Computed values

When Si: the Si(001) surface with 1 Cl, 1 Ge and 3 Si added, structure de6c83 is calculated with PBEsol, the energy relative to the starting structure is 0.08 eV.